Simulation summary

InGaZnO4 (amorphous, low density, 4.75 g/cm³), metal with a share of the trapped electrons at interstitial H (charge -1; with two electrons trapped on metals); LAK ΔSCF on r2SCAN geometries (remark: not checked against measurements; a learned potential made the glass; without the cell's charged background, about 0.2 eV higher per unit of positive charge; some sites may ionize in a larger cell; some sites include a lasting rearrangement of the glass; most sites are probably less stable than at charge +1); core-level In 3d binding-energy shift (relative to its element's mean in the defect-free film, mean over the 3 sites where it's bonded to 5 O) -0.63 eV
a-Al2O3-coated a-In3GaZn2O8, In atom (bonded to 5 O at 2.05 to 2.20 Å; 3.5 Å from the defect's centre; 6.6 Å into the amorphous In3GaZn2O8 from the interface) at an O vacancy with added 2 H (charge +4; 5.7 Å into the amorphous In3GaZn2O8 from the interface) in a stack; r2SCAN ΔSCF on HSE06 geometries (remark: atoms' shifts narrowly missed their lab check; one small model of the interface; includes a wider rearrangement of the stack; the passivant doesn't stay bonded at the defect; the defect has rebonded away from its first site); core-level In 3d binding-energy shift (relative to the same atom without the defect) 1.56 eV
amorphous oxide with a metal composition of In:Ga:Zn = 4:1:1, metal atom (of those within 4 Å) whose 1s level changes most at interstitial H (charge +1); HSE06 ΔSCF on r2SCAN geometries (remark: not checked against measurements; a learned potential made the glass; without the cell's charged background, about 0.2 eV higher per unit of positive charge; some sites aren't minima in HSE06; some sites include a lasting rearrangement of the glass); core-level In 3d binding-energy shift (relative to its element's mean in the defect-free film, mean over 13 sites where that is In) 0.14 eV; core-level In 3d binding-energy shift (relative to its element's mean in the defect-free film, lowest of 13 sites where that is In) -0.40 eV; core-level In 3d binding-energy shift (relative to its element's mean in the defect-free film, highest of 13 sites where that is In) 0.54 eV; core-level In 3d binding-energy shift (relative to its element's mean in the defect-free film, mean over the 6 sites where it's bonded to 5 O) 0.15 eV; core-level In 3d binding-energy shift (relative to its element's mean in the defect-free film, mean over the 7 sites where it's bonded to 6 O) 0.14 eV
bixbyite In2O3 [Ia-3], F on O's site next to a vacancy of O, charge +1, atom: In with 4 O at 2.12 to 2.28 Å and 1 F at 2.52 Å, 1.9 Å from the defect; HSE06 ΔSCF on r2SCAN geometries (remark: such values missed their lab check, which had only other elements); core-level In 3d binding-energy shift (relative to the same site in the perfect crystal) 0.05 eV; core-level In 3d binding-energy shift (relative to the mean over In's sites in the perfect crystal) 0.07 eV
amorphous oxide with a metal composition of In:Ga:Zn = 3:1:1, In atom (neighbours O at 2.03, 2.15, 2.16, 2.16, 2.38 and 2.55 Å; nearest metal Zn at 3.00 Å; 2.77 Å from the defect) at interstitial H (charge +1; as a hydroxyl; nearest metals In at 2.6 Å, In at 2.6 Å, In at 2.8 Å, In at 2.9 Å and In at 3.1 Å); HSE06 ΔSCF on r2SCAN geometries (remark: not checked against measurements; a learned potential made the glass; without the cell's charged background, about 0.2 eV higher per unit of positive charge); core-level In 3d binding-energy shift (relative to its element's mean in the defect-free film) 0.07 eV
amorphous In-Ga-Zn oxide (In:Ga:Zn = 1:3:2), In atom (with a share of the trapped electrons; neighbours O at 2.28, 2.31, 2.48 and 2.55 Å; nearest metal Zn at 3.18 Å; 3.47 Å from the defect) at interstitial H (charge -1; as a hydroxyl; nearest metals Zn at 2.2 Å, Ga at 2.5 Å, Ga at 2.7 Å, In at 2.8 Å and Ga at 3.0 Å); r2SCAN ΔSCF (remark: not checked against measurements; a learned potential made the glass; it may ionize in a larger cell; metals trap two of the electrons, and in HSE06 such forms are almost never as stable as charge +1; includes a lasting rearrangement of the glass; without the cell's charged background, about 0.2 eV higher per unit of positive charge); core-level In 3d binding-energy shift (relative to its element's mean in the defect-free film) -0.87 eV
amorphous In-Ga-O with In:Ga = 1:1, In atom (neighbours O at 2.12, 2.13, 2.15, 2.22 and 2.26 Å; H at 1.83 Å; nearest metal Ga at 3.06 Å; 1.83 Å from the defect) at interstitial H (charge -1; as H on metal; nearest metals In at 1.8 Å, Ga at 2.3 Å, Ga at 2.9 Å, In at 3.0 Å and Ga at 3.2 Å); LAK ΔSCF on r2SCAN geometries (remark: not checked against measurements; a learned potential made the glass; usually not the lowest form at this charge; without the cell's charged background, about 0.2 eV higher per unit of positive charge); core-level In 3d binding-energy shift (relative to its element's mean in the defect-free film) -0.80 eV
amorphous oxide with a metal composition of In:Ga:Zn = 2:2:1, In atom (neighbours O at 2.11, 2.15, 2.16, 2.18 and 2.18 Å; nearest metal Ga at 3.06 Å), sample 2, generated by quenching, no defect introduced; LAK ΔSCF on r2SCAN geometries (remark: not checked against measurements; a learned potential made the glass); core-level In 3d binding-energy shift (relative to its element's mean in the defect-free film) 0.38 eV
a-HfO2-coated a-In3GaZn2O8, In atom (bonded to 4 O at 2.06 to 2.20 Å and 1 N at 2.20 Å; bonded to the added N; 3.1 Å into the amorphous In3GaZn2O8 from the interface) at N on O's site with added H (charge 0; 2.4 Å into the amorphous In3GaZn2O8 from the interface) in a stack; r2SCAN ΔSCF on HSE06 geometries (remark: atoms' shifts narrowly missed their lab check; one small model of the interface; a lower structure may be missing); core-level In 3d binding-energy shift (relative to the same atom without the defect) -0.15 eV
amorphous In-Zn-O with In:Zn = 1:1, In atom (neighbours O at 2.14, 2.15, 2.21, 2.24, 2.28 and 2.31 Å; nearest metal Zn at 3.14 Å; 2.59 Å from the defect) at interstitial H (charge +1; as a hydroxyl; nearest metals Zn at 2.5 Å, In at 2.6 Å, In at 2.6 Å, Zn at 2.6 Å and Zn at 2.9 Å); r2SCAN ΔSCF (remark: not checked against measurements; a learned potential made the glass; includes a lasting rearrangement of the glass; without the cell's charged background, about 0.2 eV higher per unit of positive charge); core-level In 3d binding-energy shift (relative to its element's mean in the defect-free film) 0.40 eV
amorphous oxide with a metal composition of In:Ga:Zn = 3:1:2, In atom (neighbours O at 1.99, 2.15, 2.16, 2.17 and 2.24 Å; nearest metal Ga at 2.98 Å), sample 1, generated by quenching, no defect introduced; r2SCAN ΔSCF (remark: not checked against measurements; a learned potential made the glass); core-level In 3d binding-energy shift (relative to its element's mean in the defect-free film) 0.24 eV
amorphous oxide with a metal composition of In:Ga:Zn = 10:1:1, In atom (with a share of the trapped electrons; neighbours O at 2.08, 2.17, 2.19 and 2.20 Å; nearest metal In at 2.92 Å; 2.45 Å from the defect) at an O vacancy holding one H (charge -1; as H on metal; the missing O was bonded to 4 In; nearest metals In at 2.2 Å, In at 2.4 Å, In at 2.5 Å, In at 2.6 Å and In at 2.6 Å); HSE06 ΔSCF on r2SCAN geometries (remark: not checked against measurements; a learned potential made the glass; it may ionize in a larger cell; metals trap two of the electrons, and in HSE06 such forms are almost never as stable as charge +1; without the cell's charged background, about 0.2 eV higher per unit of positive charge); core-level In 3d binding-energy shift (relative to its element's mean in the defect-free film) -0.32 eV